{"compound": "otherwise H-terminated Si(001)-2×1", "system": "band of the antisymmetric Si-H stretch of SiH3 bonded to Ge (4 modes per cell) at the reacting site after the step Si2H6(g) → SiH3* + SiH3* (at the two atoms of one dimer (bare Ge and bare Ge)), 2.4 nm² surface cell", "method": "r2SCAN+rVV10", "remark": "not checked against measurements; this method's intensities are noisy on Si and Ge, and weak ones by twofold or more; the product may have lower forms", "infrared intensity (per cell, field normal to the surface) [km/mol]": 8.6}
{"compound": "isolated Cd⁰–Sb⁰ atom pair", "system": "lowest electronic state found, positive when Sb carries the partial positive charge", "method": "scalar-relativistic r2SCAN", "dipole moment (1.4 Å apart) [D]": -0.57, "dipole moment (1.5 Å apart) [D]": -0.98, "dipole moment (1.6 Å apart) [D]": -1.34, "dipole moment (1.8 Å apart) [D]": -1.98, "dipole moment (2 Å apart) [D]": -2.50, "dipole moment (2.2 Å apart) [D]": -2.93}
{"compound": "O2CH⁻ formation from gaseous Sn(O2CH)2 by electron-induced ion-pair dissociation, leaving Sn(O2CH)⁺", "method": "B2GP-PLYP-D3(BJ)//ωB97X-D3(BJ)", "remark": "not checked against measurements", "thermochemical threshold energy at 0 K [eV]": 7.66}
{"compound": "bare WC(0001), ending in W", "system": "reaction SiMe3(NMe2) → SiC4H12N* + CH3* (SiMe3(NMe2) = (dimethylamino)trimethylsilane), surface cell area 0.88 nm², p = 10 Pa", "method": "transition-state theory on rev-vdW-DF2//r2SCAN+rVV10", "remark": "this method missed its lab check on sticking probabilities; a lower, reacted state exists; with estimated vibrations", "log10 of the net rate per site in s⁻¹, ignoring competing reactions (150 °C)": 2.7, "log10 of the net rate per site in s⁻¹, ignoring competing reactions (250 °C)": 1.4, "log10 of the net rate per site in s⁻¹, ignoring competing reactions (350 °C)": 0.5, "log10 of the net rate per site in s⁻¹, ignoring competing reactions (450 °C)": -0.2}
{"compound": "(Sr, Sn)-codoped w-AlN with Sr on 4.17% and Sn on 4.17% of cation sites", "system": "0 GPa, Al44Sr2Sn2N48 quasirandom supercell, single configuration", "method": "HSE06", "longitudinal sound speed along c at open circuit [km/s]": 10.11}
{"compound": "SiO2/4H-SiC (polar faces)", "system": "O atom (bonded to 1 C at 1.45 Å and 1 Si at 1.69 Å with an angle of 118°; 4.1 Å from the defect's centre; 0.5 Å into the amorphous SiO2 from the interface at the C face (000-1) of 4H-SiC) at an O vacancy (charge +2; 1.7 Å into the amorphous SiO2 from the interface at the C face (000-1) of 4H-SiC) in a stack", "method": "HSE06", "remark": "one small model of the interface", "intrinsic-atomic-orbital (IAO) charge of O (ground state) [e]": -0.67}
{"compound": "bare amorphous Al2O3", "system": "reaction Hf(MeCp)2Me(OMe) → Hf(MeCp)2(OMe)* + Me* (Hf(MeCp)2Me(OMe) = methoxo(methyl)bis(methylcyclopentadienyl)hafnium), 1.11 nm² cell", "method": "r2SCAN+rVV10", "remark": "not checked against measurements; one patch of a glass that a learned potential made", "reaction energy (from the separated reactants to the adsorbed products) [eV]": -2.90}
{"compound": "unsupported (011) nanosheet comprising 6 cationic layers of m-HfO2 (P21/c)", "system": "no adsorbates", "method": "HSE06 on r2SCAN+rVV10 geometries", "remark": "not checked against measurements", "surface energy (mean of both faces) [J/m2]": 1.6, "energy relative to the bulk monoclinic (P21/c) phase [meV per cation]": 621.9, "magnitude of the difference between its faces' vacuum levels [eV]": 0.00}